With r²SCAN, we obtain for BiPbPd2 in Cm an electrons per atom (filled shells, Pd 4d) of 9.4, a band centre from the Fermi level (filled shells, Pd 4d) of -2.90 eV, an electrons per atom (filled shells, Pb 6s) of 1.7, a band centre from the Fermi level (filled shells, Pb 6s) of -8.34 eV, an electrons per atom (filled shells, Pb 6p) of 2.3 and a band centre from the Fermi level (filled shells, Pb 6p) of -3.13 eV.
Calculations on Rh2MgSrGe2 in P4mm with r²SCAN yield an interband ε2 (3 eV) of 9.5 and an interband ε2 (5 eV) of 6.1.